DFT results

Crystal	Space group	Theory	Average ħω_LO [meV]
CoInTeO<sub>6</sub>	No. 149	r2SCAN+U	59